First-principles data

(0001) surface of α-quartz (SiO2) with 9.7 geminal silanol groups per nm², surface O atom (bonded to H and Si, and to Mo of the adsorbate; donating an H bond to O; 0.2 Å above the adsorbate-free surface's top heavy atom) beside intact adsorbed MoOCl4, coverage = 0.70/nm2; r²SCAN+rVV10; length of the O–H bond 0.98 angstrom; length of the O–Si bond 1.66 angstrom; surface–adsorbate O–Mo bond length 2.47 angstrom; H···O distance as donor D in D–H···O 1.92 angstrom